Q: What does r²SCAN give for rhombohedral Au2Ta3C2 (R-3m)?
A: The G-modulus is 99 GPa and the tensile modulus is 259 GPa.

Q: What does r²SCAN give for tetragonal Bi2ThCa (P4/mmm)?
A: The G-modulus is 28 GPa and the tensile modulus is 72 GPa.

Task: estimate the r²SCAN+rVV10 result for tetragonal In5Mg10Cu4LiTe20 (I-4).
Answer: G-modulus 16 GPa and tensile modulus 42 GPa

Q: What does r²SCAN give for Ti3VO6 (Pc)?
A: The G-modulus is 86 GPa and the tensile modulus is 227 GPa.

Q: What does r²SCAN give for orthorhombic Y3KSi4 (Pmmn)?
A: The G-modulus is 38 GPa and the tensile modulus is 89 GPa.

Task: estimate the r²SCAN result for orthorhombic Sc35BaAs25S10 (Pmm2).
Answer: G-modulus 61 GPa and tensile modulus 149 GPa

Task: estimate the r²SCAN+rVV10 result for rhombohedral BiLiSe2 (R-3m).
Answer: G-modulus 26 GPa and tensile modulus 64 GPa

Task: estimate the r²SCAN result for orthorhombic Cr3Gd2O12 (Fddd).
Answer: G-modulus 29 GPa and tensile modulus 76 GPa